First-principles data

We ran HSE06 on Cu substituting for Cd (site 1 of 3) in Cd5S3Se2 (C2) (1 in 15) and found that its calculated width of the largest electronic gap close to EF is 0.839 eV, its calculated HOMO-LUMO gap is 0.795 eV, its net μ_spin per cell is 1 μ_B and its highest spin moment of any atom is 0.472 μ_B.
When a Co_Fe center in calcium lanthanum iron oxide (Ca₂LaFeO₆) (R-3) (1 in 4) is calculated with B3LYP (remark: not the ground state; doubtful), the calculated width of the largest electronic gap close to EF is 1.995 eV.
When Ag₂RbPS₂Se₂ (C2) is calculated with TPSSh, the calculated width of the largest electronic gap close to EF is 1.744 eV and the calculated HOMO-LUMO gap is 1.744 eV.
We ran r²SCAN on a Tl_In center in MnIn₂TeO₈ (Cmmm) (25% Tl) and found that its calculated width of the largest electronic gap close to EF is 0.930 eV and its calculated HOMO-LUMO gap is 0.930 eV.
When Ga4B4P5TeSb2 (P1) (middle pair) is calculated with HSE06, the calculated width of the largest electronic gap close to EF is 0.902 eV and the calculated HOMO-LUMO gap is 0.000 eV.
We ran DD-RSH-CAM on a neutral Vac_Si center (site 2 of 7) in TiSi₇C₈ (Cm) (32-atom cell) (remark: doubtful: the cell, or its vacuum, may be too small for this result) and found that its calculated width of the largest electronic gap close to EF is 2.103 eV and its calculated HOMO-LUMO gap is 2.103 eV.
We ran LC-ωPBE+SOC on a neutral Te vacancy in CdInGaSe2Te2 (C2) (35-atom cell) and found that its calculated width of the largest electronic gap close to EF is 5.856 eV and its calculated HOMO-LUMO gap is 5.856 eV.
We ran r2SCANh on N substituting for O (site 6 of 8) in MgCd2ZnO4 (Cm) (6.25% N) and found that its calculated width of the largest electronic gap close to EF is 1.547 eV, its calculated HOMO-LUMO gap is 1.547 eV, its net μ_spin per cell is 1 μ_B and its highest spin moment of any atom is 0.679 μ_B.
We ran HSE06 on a Sr_K center in potassium gold cadmium selenide (KAuCdSe₂) (P-1) (1 in 6) and found that its calculated width of the largest electronic gap close to EF is 1.940 eV and its calculated HOMO-LUMO gap is 0.000 eV.
We ran optB88-vdW on In5AlP5As (Cm) and found that its calculated width of the largest electronic gap close to EF is 0.615 eV and its calculated HOMO-LUMO gap is 0.615 eV.
When a neutral Vac_S center (site 2 of 6) in cadmium zinc sulfide (Cd₅ZnS₆) (Pm) (24-atom cell) is calculated with DD-RSH-CAM, the calculated width of the largest electronic gap close to EF is 2.736 eV and the calculated HOMO-LUMO gap is 2.736 eV.
When a Ge_Si center in SnZn₂SiP₄ (I-4) (1 in 5) is calculated with r2SCAN+rVV10, the calculated width of the largest electronic gap close to EF is 1.444 eV and the calculated HOMO-LUMO gap is 1.444 eV.
We ran r²SCAN on a Sn_Al center in AlCu₂BS₄ (I-4) (1 in 4) and found that its calculated width of the largest electronic gap close to EF is 0.853 eV and its calculated HOMO-LUMO gap is 0.000 eV.
When scandium silver cobalt fluoride (ScAg₂CoF₇) (Imma) is calculated with HISS (remark: not the ground state; doubtful), the calculated width of the largest electronic gap close to EF is 4.179 eV and the calculated HOMO-LUMO gap is 4.179 eV.
We ran DD-PBE0 on barium calcium iron oxide (Ba₃CaFe₂O₉) (P-3m1) and found that its calculated width of the largest electronic gap close to EF is 1.688 eV, its calculated HOMO-LUMO gap is 1.688 eV and its highest spin moment of any atom is 2.447 μ_B.
We ran HSE06 on a neutral Si interstitial in Zn2Si3O8 (C2/m) (26-atom cell) and found that its calculated width of the largest electronic gap close to EF is 1.951 eV and its calculated HOMO-LUMO gap is 1.687 eV.